DFT results

1. Ni7GaAs2 (I4/mmm): r²SCAN compression modulus 181 GPa
2. Zn₂₆BeO₂₇ (F4̄3m, no. 216): HSE computed E_gap 2.49 eV
3. Bi₂Ge₂Se₅ (P3̄m1, no. 164): the study of doping limits (r²SCAN+rVV10, against HSE06's band edges) n-type doping limit below the conduction band minimum 0.48 eV, p-type doping limit above the VBM 0.39 eV
4. pyrochlore La₂Ir₂O₇, neutral O vacancy (V_{O}): r²SCAN vacancy-induced Δμ_tot 3.03 μ_B
5. FeRh6In3 (P21/m): r²SCAN formation energy from the elements -0.28 eV/atom
6. RbY(SeO₄)₂ (I4̄, no. 82): r²SCAN donor level depth EC − ED (hydrogenic model) 60.9 meV, donor Bohr radius 8.3 Å, ε_static (point-charge screening) 15.4
7. Ba₂La₂Se₅ (100) surface (Cmce, no. 64): r²SCAN γ_surf 0.46 J/m^2
8. Ca₂SnGeSi₂O₁₀ (110) surface (P1̄, no. 2): r²SCAN E_vac − E_VBM 6.80 eV